{"compound": "hydroxylated wurtzite ZnO(0001), with 5.6 bridging OH per nm²", "system": "O atom (bonded to 2 H, and to Zn of the surface; donating 2 H bonds to O) of intact adsorbed H2O, coverage 0.92 per nm²", "method": "r2SCAN ΔSCF on r2SCAN+rVV10 geometries", "remark": "the slab has an unscreened polarization field; a bond of the surface opens", "O 1s XPS shift due to final-state effects, measured from the substrate's own peak [eV]": 1.68}
{"compound": "a-SiO₂ on a-InGaZnO₄", "system": "O atom (bonded to 2 Zn at 1.98 to 2.00 Å and 2 In at 2.19 Å; 2.7 Å from the defect's centre; 6.4 Å into the amorphous InGaZnO4 from the interface) at interstitial O (charge -2; 4.4 Å into the amorphous InGaZnO4 from the interface) in a stack", "method": "PBEsol ΔSCF on HSE06 geometries", "remark": "atoms' shifts narrowly missed their lab check; one small model of the interface; atoms move off their sites", "final-state (screening) contribution to the O 1s binding energy shift relative to the same atom in the defect-free structure [eV]": 0.03}